Computed values

At the DFT-r2SCAN level, defect-free O site near the all-amorphous interface of Al$_2$O$_3$ on InGaZnO$_4$ (0.4 Å into the amorphous Al2O3 from interface 2, total charge +1, reaction: O-H → H on another O, sought towards the channel's middle) (remark: one path at one site in one model; not checked against measurements) shows an energy of the transition state relative to the final state of 0.89 eV.

At the DFT-HSE06 level, a Si dangling bond (Si_2Ge≡Si•) near the interface between nitrided SiO$_2$ and Si$_{0.75}$Ge$_{0.25}$(110) strained to the Si lattice (0.6 Å into the Si0.75Ge0.25 from interface 1, total charge 0, reaction: Si• + H2 → Si-H + H) (remark: one path at one site in one model; the released atom ends up bonded, not free; an end point may not be fully relaxed; more than one step, with one saddle converged; the path dips below its end; this method missed its lab check) shows an energy of the transition state relative to the final state of 0.65 eV.

According to DFT-HSE06, normal Si-Si bond near the interface between Si(001) and Si$_4$O$_5$N$_2$ (1.0 Å into the Si from interface 1, total charge +1, reaction: among the atoms of Si-H-Si, a step that breaks Si-H and Si-H and forms Si-Si and O-H) (remark: one path at one site in one model; a more direct path may be much lower; the products have a lower arrangement; not checked against measurements) has an energy of the transition state relative to the final state of 0.72 eV.

At the HSE06-D3(BJ)//r²SCAN+rVV10 level, the reaction O-SiH2(NHtBu)* + NH3 → O-SiH2(NH2)* + tBuNH2 (co-reactant's ligand exchange; following O-H* + SiH2(NHtBu)2 → O-SiH2(NHtBu)* + tBuNH2; the grafted Si is bonded to one O of the surface) on α-cristobalite SiO$_2$(101) with 4.9 Q3 silanols (single Si-OH) per nm² (periodic surface cell, 1.63 nm²) (remark: r2SCAN+rVV10 missed its lab check on barriers; a higher saddle may lie on the way; a lower path may exist; the by-product is still bonded) shows a ΔE‡_rev (adsorbed products) of 0.25 eV.

At the r²SCAN+rVV10 level, the reaction AsH2* + H* → AsH* + H2(g) (elimination from an adsorbed fragment; the group's H leaves with the other site's H) at the two atoms of one dimer (Ge-AsH2 and Ge-H) on otherwise hydrogen-covered silicon (001)-(2×1) surface (periodic surface cell, 2.36 nm²) (remark: not checked against measurements; a spin crossing wasn't calculated; the path's product lies well above the lowest) shows a ΔE‡_rev (adsorbed products) of 0.06 eV.

At the DFT-HSE06 level, near-interface Si dangling bond (back bonds: 2 Si, 1 O) in a HfO$_2$/SiO$_2$/Si(001) stack (0.5 Å into the Si from interface 4, the lower (001) face of Si against SiO2, total charge 0, reaction: among the atoms of Si-H + HF, a step that breaks Si-H, O-H and Hf-F and forms Si-F, Hf-H and H-H) (remark: one path at one site in one model; a more direct path may be much lower; not checked against measurements) shows an energy of the transition state relative to the final state of 2.57 eV.

At the HSE06-D3(BJ)//r²SCAN+rVV10 with a CCSD(T) cluster correction level, the etch step (*N)2(*NH)SiBr + HF(g) → (*N)2SiBrF···*NH2 (HF adding across the Si-N back bond (to *NH)) on β-Si$_3$N$_4$(0001) (NH$_2$: 6.0 nm⁻², NH: 6.0 nm⁻²) (supercell cross-section 1.50 nm²) (remark: r2SCAN+rVV10 missed its lab check on barriers; a higher saddle may lie on the way; other bonds change too; the product isn't quite the equation's) shows a backward activation energy E$_a$,b of 1.81 eV.

At the DFT-r2SCAN level, a Si₂Ge-back-bonded Ge dangling bond near the interface of SiO$_2$ with strain-free Si$_{0.25}$Ge$_{0.75}$(001) (0.9 Å into the Si0.25Ge0.75 from interface 1, total charge 0, reaction: Ge-H → bare Ge + H in a nearby bond) (remark: one path at one site in one model; the products have a lower arrangement; the same calculation in HSE06 missed its lab check) shows an energy of the transition state relative to the final state of 0.34 eV and an energy of reaction (final minus initial state) of 1.78 eV.